Rh (Fm-3m), randomly placed Pd atoms on Rh sites, 25.0 per 100 lattice sites, atoms at rest, averaged over directions; r²SCAN + Kubo-Greenwood on PBEsol geometries; ρ<sub>0</sub>: 13.8 micro-ohm cm; ρ<sub>res</sub>/c (c = defect concentration): 0.55 μΩ cm per % of sites
reaction Ru(C6H6)(tmm)* → Ru(cyclo[CCHCHCHCHCH])(tmm)* + H* on Ru(0001) precovered with 10.1 O per nm², 1.59 nm² cell, tmm: trimethylenemethane; rev-vdW-DF2 (remark: this method missed its lab check on clean surfaces' barriers); activation energy from the adsorbed reactant: 0.95 eV; coverage-induced shift of the transition-state energy from its clean-surface value, both relative to the gas phase: 0.93 eV
Cu substituting for Mo at the coincidence interface of tetragonal MoSi2(110) with Si-terminated 3C-SiC(111), substituting for Mo 3.4 Å from the interface plane, one solute atom per 0.71 nm², matched at 4:9 surface cells, rotated by 0.1°, SiC strained by -2% and -2.3%; DFT-r2SCAN (remark: not checked against measurements; an idealized interface, with no sites tried inside the SiC); segregation energy from substitutional solution in the MoSi<sub>2</sub> bulk (negative when the solute is bound): -0.26 eV
CH<sub>3</sub>NCCH<sub>2</sub>(ads) → CH<sub>3</sub>N(ads) + CH<sub>2</sub>C(ads) on Ni<sub>2</sub>Al<sub>3</sub>(10-11) with Al termination; rev-vdW-DF2 (remark: this method missed its lab check; the barrier may be far too high, as the path may not begin at the reactant's lowest pose); activation energy from the adsorbed reactant: 1.61 eV; E<sub>a</sub>,app (from the gas-phase reactant): -1.61 eV
SrMoO<sub>3</sub>/t-KNbO<sub>3</sub> (P4mm)/SrMoO<sub>3</sub> (001) junction with SrO-terminated electrodes at zero bias (short circuit), 17 cation planes thick, ending in NbO2, cubic perovskite SrMoO3 strained to fit the film, started as one domain, polarity named as it started; PBEsol on r²SCAN+rVV10 geometries (remark: the same calculation in HSE06 missed its lab check; the film split into two opposed domains, so its polarization and field are only means; sensitive to the k-mesh; carriers spilled into the film in r2SCAN+rVV10, so barriers and fields reflect a pinned band edge, not the interface; rough, as the potential in the film isn't linear); φ<sub>Bn</sub> at the interface where P points from the electrode into the film: -0.41 eV; n-type Schottky barrier with polarisation pointing towards the interface: -0.41 eV; E<sub>F</sub> − E<sub>V</sub> at the interface that the polarisation points away from: 1.93 eV; hole Schottky barrier height with polarization pointing toward the interface: 1.94 eV
the gas-phase ion-pair formation e⁻ + AlMe2(NC4H8) → AlMe(NC4H8)⁺ + CH3⁻ + e⁻, ligand: pyrrolidino; ωB97M-V//ωB97X-D3(BJ) (remark: not checked against measurements); thermochemical reaction threshold ΔE(0 K): 9.64 eV
O vacancy with added H and OH near the interface of SiO2 on the polar faces of 4H-SiC, 0.9 Å into the amorphous SiO<sub>2</sub> from interface 1, the Si face (0001) of 4H-SiC against SiO<sub>2</sub>; HISS (remark: one site in one model; one charge is only metastable; a lower structure may be missing; the same calculation in HSE06 missed its lab check); E<sub>t</sub> − E<sub>v</sub> (0/-1), 4H-SiC: 4.09 eV; E<sub>t</sub> − E<sub>v</sub> (0/-2), 4H-SiC: 4.05 eV; E<sub>t</sub> − E<sub>v</sub> (-1/-2), 4H-SiC: 4.01 eV
anatase TiO<sub>2</sub> co-doped with 4 Mg and 8 Sb on Ti sites per 12 formula units, lowest in energy of the arrangements tried, cell shape and volume relaxed; DFT-PBEsol (remark: the same calculation in r2SCAN+rVV10 missed its lab check; these methods wrongly put other TiO2 phases below rutile); total energy with respect to the rutile phase: 318.8 meV per formula unit
bare InP(110), C atom (in C2H6Al; bonded to 3 H and Al; C-Al 1.95 Å) of the adsorbed product of the step AlMe3 → AlMe2* + Me*, coverage 0.68 per nm²; r²SCAN ΔSCF on r²SCAN+rVV10 geometries (remark: its lab check passed, but had no case like this; the product may have lower forms); C 1s BE (vs. E<sub>vac</sub> of the adsorbate-free surface, one-point calibration to experiment): 288.27 eV
clean alpha-Al<sub>2</sub>O<sub>3</sub> (0001), band of the Al-O stretch of O bonded to three Al and Hf (mixed with the motion of the slab's own bonds; antisymmetric Al-O stretch of O bonded to two Al and Hf; one mode per cell) at the reacting site before the step HfCl3* → HfCl2* + Cl* (earlier: HfCl4 dissociates at its bond to Cl), in-plane cell area of 1.4 nm²; rev-vdW-DF2 (remark: such values missed their lab check in r2SCAN+rVV10; other bonds also changed, which the equation doesn't show; less sure, as it couples to atoms that were held); harmonic normal-mode frequency: 680 cm⁻¹
α-cristobalite SiO2(101) with 4.9 single silanols per nm², band of the symmetric Si-C stretch of CH3 bonded to Si (mixed with the symmetric Si-O stretch of O bonded to two Si; one mode per cell) at the reacting site before the step O-SiMe3* + BCl3 → O-BCl2* + SiMe3Cl (earlier: SiMe3(NMe2) binds at O-H and loses NMe2 as HNMe2), 1.6 nm² cell; r²SCAN+rVV10 (remark: not checked against measurements; less sure, as it couples to atoms that were held); infrared intensity per cell for polarization perpendicular to the surface: 5.8 km/mol
arsenic vacancy (V_As) close to the interface of indium-terminated InAs(001) with HfO<sub>2</sub>, IF 1, upper cation-terminated (001) InAs face against HfO<sub>2</sub>, depth 1.9 Å in InAs, NN: 4 In; DFT-HSE06 (remark: one site in one model; one charge is only metastable; includes a wider rearrangement of the stack; not converged with the cell's size; this method missed its lab check; includes rebonding); optical (vertical) defect level for charge 0 → -1, referenced to the valence band edge of InAs: 0.94 eV; Franck-Condon relaxation energy in charge state -1 after the vertical transition from 0: 0.40 eV; optical (vertical) defect level for charge -1 → 0, referenced to the valence band edge of InAs: 0.21 eV; Franck-Condon relaxation energy in charge state 0 after the vertical transition from -1: 0.32 eV; offset ΔQ of the potential energy minima in the configuration coordinate diagram, 0/-1: 6.8 amu^½ Å